With DFT (PBEsol), we obtain for Lu4PdPt3P4 (Fmm2) a B0 of 139 GPa. Calculations on Sc2CrMn2Fe (C2/m) with DFT (PBEsol) (remark: doubtful) yield a B0 of 155 GPa.